We ran BLYP on elpasolite Cs2NaYBr6 (Fm-3m) (+1.6% biaxial (001) strain at constant perpendicular cell length) and found that its strain energy is 2.432 meV/atom and its mean in-plane stress σ_∥ (positive = tensile) is 0.590 GPa. When Li2ThBi2 (P-3m1) is calculated with r2SCAN+SOC, the average volume per atom is 28 Å³ per atom.